Calculated properties

| compound | space group | case | functional | result | measured |
|---|---|---|---|---|---|
| RhAs$_4$ | C2/m, No. 12 | - | r2SCAN+rVV10 | magnetic moment per atom 0.0 Bohr magnetons per atom | - |
| SrRu$_2$Si | Cmcm, No. 63 | - | DFT-r2SCAN | enthalpy of formation -0.4 eV atom⁻¹ | - |
| MnVO$_4$ | Cm, No. 8 | - | r2SCAN+U | energy of the lowest non-altermagnetic order relative to the lowest altermagnetic order -48.8 meV per magnetic atom | - |
| SrWBS5 | P-1 | - | DFT-r2SCAN | theoretical density 4.08 g/cm^3; energy relative to competing phases 58 meV atom⁻¹; E$_{coh}$ 4.92 eV atom⁻¹ | - |
| YAu$_3$O$_6$ | C2/c, No. 15 | - | r2SCAN+rVV10 | atomic volume 13 Å³/atom | - |
| PdP | Pnma, No. 62 | spin polarisation off | r2SCAN+rVV10 | enthalpy of formation -0.3 eV atom⁻¹ | - |
| dolomite (CaMg(CO$_3$)$_2$) | - | - | DFT-r2SCAN | modulus of rigidity (G) 48 GPa; modulus of elasticity in tension 123 GPa | shear modulus = 45.72 GPa (trigonal, 298 K, Hill average from measured single-crystal stiffnesses, ultrasonic pulse), Young's modulus = 116.6 GPa (dolomite) |
| GaNbMoO$_7$ | Cm, No. 8 | - | r2SCAN+rVV10 | theoretical density 4.77 g/cm^3; energy relative to competing phases 147 meV atom⁻¹; E$_{coh}$ 5.84 eV atom⁻¹ | - |
| In$_2$Te$_3$ | P6$_1$, No. 169 | - | r2SCAN+rVV10 | enthalpy of formation -0.4 eV atom⁻¹ | In2Te3 (cubic, F-43m): formation enthalpy = -191 kJ/mol |
| Y$_2$CoSe$_2$F$_4$ | Pm, No. 6 | - | r2SCAN+rVV10 | theoretical density 5.52 g/cm^3; energy relative to competing phases 41 meV atom⁻¹; E$_{coh}$ 5.64 eV atom⁻¹ | - |
| SrCa$_2$Be$_6$Al$_3$P$_9$ | P6$_3$, No. 173 | - | DFT-r2SCAN | theoretical density 2.60 g/cm^3; energy relative to competing phases 81 meV atom⁻¹; E$_{coh}$ 4.07 eV atom⁻¹ | - |
| Tl$_4$SnS$_3$ | Pna2$_1$, No. 33 | - | r2SCAN+rVV10 | magnetic moment per atom 0.0 Bohr magnetons per atom | - |
| Na$_2$CoFeO$_6$ | C2/m, No. 12 | - | DFT-r2SCAN | theoretical density 4.37 g/cm^3; energy relative to competing phases 106 meV atom⁻¹; E$_{coh}$ 4.16 eV atom⁻¹; DOS at the Fermi level 0.13 per eV per atom | - |
| Al$_5$N$_6$ | Imm2, No. 44 | - | DFT-r2SCAN | theoretical density 2.84 g/cm^3; energy relative to competing phases 189 meV atom⁻¹; E$_{coh}$ 5.54 eV atom⁻¹ | - |
| Be$_3$SiB$_2$ | P3$_1$, No. 144 | - | DFT-r2SCAN | atomic volume 9 Å³/atom | - |
| BaSrY$_2$S$_5$ | Cmcm, No. 63 | - | DFT-r2SCAN | theoretical density 3.91 g/cm^3; energy relative to competing phases 39 meV atom⁻¹; E$_{coh}$ 5.43 eV atom⁻¹ | - |
| Ca2La7Ni3N9 | C2/m | - | DFT-r2SCAN | atomic volume 17 Å³/atom | - |
| LaCo$_2$As$_3$ | Pbcm, No. 57 | - | r2SCAN+rVV10 | theoretical density 7.69 g/cm^3; energy relative to competing phases 90 meV atom⁻¹; E$_{coh}$ 4.57 eV atom⁻¹; DOS at the Fermi level 0.52 per eV per atom | - |
| Cu2GeSb2S6 | P-42m | - | optB86b-vdW | theoretical density 4.06 g/cm^3; energy relative to competing phases 102 meV atom⁻¹ | - |
| Mn2Al2O7 | P2/m | (10-1) surface | DFT-r2SCAN | IP 6.7 eV | - |
| KTi2F7 | I4/mmm | - | DFT-r2SCAN | enthalpy of formation -3.5 eV atom⁻¹ | - |
| AuCrF$_7$ | P$\bar{1}$, No. 2 | - | r2SCAN+U+rVV10 | theoretical density 5.62 g/cm^3; energy relative to competing phases 46 meV atom⁻¹ | - |
| Mg$_2$InO$_4$ | P1, No. 1 | - | DFT-r2SCAN | calculated direct band gap 0.46 eV | - |
| Mo$_2$Sb$_2$Te | P$\bar{4}$c2, No. 116 | - | r2SCAN+rVV10 | magnetic moment per atom 0.0 Bohr magnetons per atom | - |